Calculated properties

formula; theory; largest principal Born charge of Ti [e]
LiNbO3-type MnTiO3; derived from Berry phases for the Born charges (r2SCAN+U); 6.00